Within DFT-r2SCAN, Zn₄AuAg [C2/m] is found to have a mass density of 10.4 g cm⁻³.
Rb2TlPuCl6 [P21/c] was studied in r2SCAN+rVV10, where its mass density equals 4.18 g cm⁻³.